the aqueous equilibrium [Sb(OH)3] + C10H16N2O8 ⇌ [Sb(C10H13N2O8)] + 3 H2O, ligand, in any protonation state: ethylenediaminetetraacetate by ωB97M-V/C-PCM//B3LYP-D4 with no outer waters (remark: not checked against measurements, and ωB97M-V/SMD's mean absolute error on binding constants is 9.3 log units) → log10 of the equilibrium constant at 25 °C 17.6
reaction of [TaO(OH)4(H2O)]⁻ with C2H5NO2 in water to give [TaO(C2H4NO2)(OH)3]⁻ and 2 H2O, ligand, in any protonation state: acetohydroxamate by ωB97M-V/SMD//B3LYP-D4 with no outer waters (remark: not checked against measurements, and ωB97M-V/SMD's mean absolute error on binding constants is 9.3 log units) → log10 of the equilibrium constant at 25 °C 8.4, standard Gibbs energy of reaction at 25 °C -47.7 kJ/mol
reaction [WO(OH)3(H2O)2] + C2H4O2 ⇌ [WO(C2H3O2)(OH)2(H2O)2] + H2O in aqueous solution, ligand, in any protonation state: acetate by ωB97M-V/SMD//B3LYP-D4 with 12 explicit outer waters (remark: not checked against measurements, and ωB97M-V/SMD's mean absolute error on binding constants is 2.5 log units) → log10 of the equilibrium constant at 25 °C 3.3, standard Gibbs energy of reaction at 25 °C -19.1 kJ/mol
reaction [Sn(H3SiO4)(OH)3(H2O)2] + H4SiO4 ⇌ [Sn(H3SiO4)2(OH)2(H2O)2] + H2O in aqueous solution, ligand, in any protonation state: silicate by ωB97M-V/SMD//B3LYP-D4 with 12 explicit outer waters (remark: not checked against measurements, and ωB97M-V/SMD's mean absolute error on binding constants is 2.5 log units) → log10 of the equilibrium constant at 25 °C 3.2, standard Gibbs energy of reaction at 25 °C -18.5 kJ/mol
reaction of [TaO(C3H2O4)(OH)2(H2O)]⁻ with C3H4O4 in water to give [Ta(C3H2O4)(C3H3O4)(OH)3]⁻ and H2O, ligand, in any protonation state: malonate by r2SCAN-D4/SMD//B3LYP-D4 with 12 explicit outer waters (remark: not checked against measurements, and ωB97M-V/SMD's mean absolute error on binding constants is 2.5 log units) → log10 of the equilibrium constant at 25 °C 2.1
reaction of [Ge(OH)5]⁻ with C6H6O3 in water to give [Ge(C6H5O3)(OH)4]⁻ and H2O, ligand, in any protonation state: maltolate by ωB97M-V/SMD//B3LYP-D4 with 12 explicit outer waters (remark: not checked against measurements, and ωB97M-V/SMD's mean absolute error on binding constants is 2.5 log units) → log10 of the equilibrium constant at 25 °C 8.9, standard Gibbs energy of reaction at 25 °C -50.5 kJ/mol